When rock-salt CaSe [Fm-3m] (+2.4% biaxial strain in the (001) plane) is calculated with PBE+D3, the calculated VBM–CBM gap is 2.13 eV. Experiment gives unstrained CaSe (NaCl type, Fm-3m) a band gap of 3.85 eV (single crystal, 2 K, indirect, X conduction band to Gamma valence band). We ran GGA-PBEsol on rutile rhodium dioxide and found that its mean density of states in a window of roughly ±0.2 eV centred on EF is 0.594 states/eV per atom, its intraband plasma frequency ωp (isotropic average) is 3.742 eV, its basal-plane Drude plasma energy ħω_p is 3.900 eV, its ħω_p,c is 3.404 eV, its ⟨ρλ⟩ (orientational average) is 11.04 10⁻¹⁶ Ω m² and its basal-plane ρλ is 10.69 10⁻¹⁶ Ω m². When BeZnSe2 [R3m] (+0.5% biaxial strain in the (0001) plane) is calculated with GGA-PBEsol, the electron effective mass m* is 0.15 m0. When rhombohedral barium carbonate [#160] (+1.5% uniaxial strain along [0001]) is calculated with PBE+D3(BJ), the electron effective mass m* is 0.91 m0. When rhombohedral barium titanium oxide [#160] (+0.5% biaxial strain in the (0001) plane) is calculated with r²SCAN, the strain energy is 0.476 meV atom⁻¹ and the average of the two in-plane principal stresses (tension taken as positive) is 1.599 GPa. We ran GGA-PBEsol on wurtzite BP [P63mc] (+3% uniaxial strain along [0001]) and found that its shear sound speed (polycrystalline) is 7.350 km s⁻¹ and its elastic Debye temperature θD is 1050 K. Experimentally, unstrained BP (F-43m) has a Debye temperature of 985 K. We ran LDA on Au [Fm-3m] and found that its bulk modulus K is 191 GPa. Experimentally, Au (Fm-3m) has a bulk modulus of 165 GPa (typical value). We ran PBEsol+D3(BJ) on rock-salt MgSe [Fm-3m] and found that its calculated Eg (direct) is 2.790 eV. As measured, MgSe (zincblende, F-43m) has a band gap of 4.0 eV.